| Compound | Case | Functional | Maximum C–N bond distance in the adsorbate [angstrom] |
|---|---|---|---|
| Al(iPr-amd)(C2H5) adsorbed on Al-terminated NiAl(100) | iPr-amd: N,N'-diisopropylacetamidinate | rev-vdW-DF2 | 1.57 |